Calculated properties

According to HSE06, rhombohedral TiZrPb2O6 (R3) has a formation energy of -2.45 eV/atom.
At the HSE06 with spin-orbit coupling where it matters level, Ag2CdTeI2 (Imm2) (carriers: electrons) shows a CBM effective mass of 0.18 m_e.